MgHgS2 (P3m1) was studied in r²SCAN, where its volume equals 24.4 Å³ per atom.
Er3InO (Pm-3m, No. 221) (with the lattice vectors of Sc3InO) was studied in GGA-PBEsol, where its density of states within about 0.2 eV of the Fermi level equals 2.551 states/eV per atom, its spin polarisation near the Fermi level equals -88.91 % and its largest spin moment on one atom equals 2.464 μB.
SrMg2P2O8 (R-3) was studied in LDA, where its mean electronic relative permittivity equals 2.878, its long-wavelength refractive index (mean over directions) equals 1.697 and its birefringence (extraordinary less ordinary index) equals -0.001.
ZrRhNiZn (F-43m, No. 216) was studied in GGA-PBEsol, where its formation energy equals -0.54 eV per atom.
Within rVV10, SnBiSe3 (R-3, No. 148) is found to have a volume of 30.3 Å³ per atom.
ordered Sc0.5Al0.5N (P3m1, No. 156) (ε_biax = -1.6% in the (0001) plane) was studied in GGA-PBEsol (remark: without LO-TO splitting), where its highest zone-center phonon equals 761 cm⁻¹.
V2GaC (P63/mmc, No. 194) was studied in r²SCAN, where its resistivity from phonons at 300 K (in the basal plane) equals 17.71 μΩ cm, its resistivity from phonons at 300 K (along c) equals 42.63 μΩ cm, its electron-phonon coupling constant λ equals 0.324 and its electrons' mean free path at 300 K equals 5.718 nm.
Within mBEEF, Cd2HgO3 (R-3m, No. 166) (remark: doubtful: it includes the strain energy of another functional's geometry) is found to have a formation energy of -0.94 eV per atom.